r²SCAN run on YScMgGa [F-43m, no. 216] finished: interband contribution to ε2 at 0.5 eV = 0.22, interband contribution to ε2 at 0.75 eV = 19, interband contribution to ε2 at 1 eV = 25, interband contribution to ε2 at 1.25 eV = 33, interband contribution to ε2 at 1.5 eV = 30, interband contribution to ε2 at 2 eV = 24
r²SCAN run on Mn3AlC [Pm-3m, no. 221] finished: unscreened plasma frequency = 2.29 eV, vF,rms = 2.22 ×10⁵ m/s, ρ0 × λ = 23.0 ×10⁻¹⁶ Ω m²
r²SCAN run on LaPd2H3 [Cc, no. 9] finished: mean La Bader volume = 21.7 Å3, mean Pd Bader volume = 19.5 Å3, mean H Bader volume = 6.2 Å3
r2SCAN+rVV10 run on AsN2Se2 [C2/m, no. 12] finished: shear elastic modulus = 8.9 GPa, tensile modulus = 23.1 GPa, negative ratio of transverse to axial strain = 0.30, density ρ = 3.87 g/cm³, bulk modulus = 12.6 GPa, Ranganathan–Ostoja-Starzewski anisotropy index = 6.4
r²SCAN run on Ti3PtC2 [P6_3/mmc, no. 194] finished: ρ × λ (worst axis) = 15.7 ×10⁻¹⁶ Ω m²
r2SCAN+rVV10 run on Na2Sn(OH)6 [R-3, no. 148] finished: single-crystal elastic constant C11 = 84.2 GPa, single-crystal elastic constant C12 = 26.9 GPa, single-crystal elastic constant C13 = 11.6 GPa, single-crystal elastic constant C33 = 68.6 GPa, single-crystal elastic constant C44 = 17.4 GPa, single-crystal elastic constant C14 = 0.1 GPa
r²SCAN run on BaSrIn4 [P-6m2, no. 187] finished: Ba 5d partial density of states at the Fermi level per eV per Ba atom = 0.068, Sr 4d partial density of states at the Fermi level per eV per Sr atom = 0.067, In 5s partial density of states at the Fermi level per eV per In atom = 0.014, In 5p partial density of states at the Fermi level per eV per In atom = 0.044
r²SCAN run on Y8CuAl3 [P6_3mc, no. 186] finished: Y 4d partial density of states at the Fermi level per eV per Y atom = 1.15, Cu 3d partial density of states at the Fermi level per eV per Cu atom = 0.24, Al 3p partial density of states at the Fermi level per eV per Al atom = 0.32